Simulation summary

r²SCAN ΔSCF on r²SCAN+rVV10 geometries predicts that a surface O atom (bonded to H and Si, and to Hf of the adsorbate; level with the adsorbate-free surface's top heavy atom) beside reacted Hf(OEt)4 (turned into C8H21HfO4 (with H from the slab, on O)) on α-cristobalite SiO2(101) with 4.9 single silanols per nm² (coverage 0.61 per nm²) (remark: its lab check passed, but had no case like this; other products may be lower) has an E<sub>B</sub>(O 1s) (adsorbate-free surface E<sub>vac</sub> = 0, calibrated to one experimental line) of 538.90 eV, an O 1s binding energy shift relative to the substrate peak of 0.93 eV, a ΔBE_initial(O 1s) vs. substrate peak of 0.76 eV and an O 1s core-level shift from the substrate line (final-state part only) of 0.17 eV.

LAK with a full core hole on r²SCAN geometries gives an O atom (neighbours Ga at 1.90 Å (which has 4 O), In at 2.20 Å (7 O), In at 2.21 Å (6 O), In at 2.57 Å (6 O); 3.27 Å from the defect) at an O vacancy (charge 0; the missing O was bonded to 2 Ga and 1 Zn; nearest metals Ga at 1.4 Å, Zn at 1.4 Å, Ga at 2.1 Å, Zn at 3.5 Å and Zn at 3.6 Å) in amorphous InGaZnO4 (cooled at 3 K/ps) (1 eV broadening, energy scale calibrated to ZnO's measured peak) (remark: not checked against measurements; a learned potential made the glass) an O K-edge XAS peak cross-section (1st of 3 peaks) of 1.09 Mb, an O K-edge XAS intensity at the top of peak 2 of 3 (as a cross section) of 0.99 Mb and a maximum cross-section of the 3rd of 3 peaks in the O K-edge absorption spectrum of 0.91 Mb.